Computed values

Crystal; System; Theory; Remark; Result
Al2O3 on Al0.25Ga0.75N(0001); "Al atom (bonded to 3 N at 1.80 to 1.82 Å; 2.4 Å from the defect's centre; 3.3 Å into the Al0.25Ga0.75N from the interface at the Ga face (0001) of Al0.25Ga0.75N) at an N vacancy (charge +3; 4.0 Å into the Al0.25Ga0.75N from the interface at the Ga face (0001) of Al0.25Ga0.75N) in a stack"; PBEsol ΔSCF on HSE06 geometries; "atoms' shifts narrowly missed their lab check; one small model of the interface; the glass has partly ordered; the frozen core made Al's shifts 12% off in test molecules"; "Al 2p core-level shift relative to the same atom in the defect-free structure 1.64 eV; contribution of initial-state effects to the aluminum 2p XPS shift compared with the same atom without the defect 1.77 eV; final-state (screening) contribution to the Al 2p binding energy shift relative to the same atom in the defect-free structure -0.13 eV"
Al2O3 on GaN(0001); "Al atom (bonded to 5 O at 1.81 to 1.92 Å; 2.3 Å from the defect's centre; 4.4 Å into the amorphous Al2O3 from the interface at the Ga face (0001) of GaN) at interstitial H (charge +1; 5.3 Å into the amorphous Al2O3 from the interface at the N face (000-1) of GaN) in a stack"; r2SCAN ΔSCF on HSE06 geometries; "atoms' shifts narrowly missed their lab check; one small model of the interface; the glass has partly ordered; includes a wider rearrangement of the stack; the frozen core made Al's shifts 12% off in test molecules"; aluminum 2p binding energy minus its average over the interior of the amorphous Al2O3 lacking the defect -0.05 eV
a-Al2O3 on a-In3GaZn2O8; "Al atom (bonded to 1 H at 1.67 Å and 3 O at 1.73 to 1.77 Å; bonded to the added H; 0.4 Å into the amorphous Al2O3 from the interface) at an O vacancy with added H (charge +1; 0.8 Å into the amorphous In3GaZn2O8 from the interface) in a stack"; PBEsol ΔSCF on HSE06 geometries; "atoms' shifts narrowly missed their lab check; one small model of the interface; the frozen core made Al's shifts 12% off in test molecules"; "Al 2p core-level shift relative to the same atom in the defect-free structure 0.43 eV; contribution of initial-state effects to the aluminum 2p XPS shift compared with the same atom without the defect 0.67 eV; final-state (screening) contribution to the Al 2p binding energy shift relative to the same atom in the defect-free structure -0.24 eV"
Al0.25Ga0.75N/SiO2 heterostructure formed on the polar surfaces of Al0.25Ga0.75N; "Al atom (bonded to 4 N at 1.89 to 1.92 Å; 5.6 Å from the defect's centre; 3.9 Å into the Al0.25Ga0.75N from the interface at the N face (000-1) of Al0.25Ga0.75N) at interstitial H (charge +1; 5.1 Å into the Al0.25Ga0.75N from the interface at the N face (000-1) of Al0.25Ga0.75N) in a stack"; PBEsol ΔSCF on HSE06 geometries; "atoms' shifts narrowly missed their lab check; one small model of the interface; the frozen core made Al's shifts 12% off in test molecules; not converged with the cell's size"; "Al 2p binding energy minus its average over interior sites of the Al0.25Ga0.75N without the defect 0.14 eV; Al 2p initial-state shift with respect to the average binding energy in the interior of the Al0.25Ga0.75N without the defect 0.12 eV"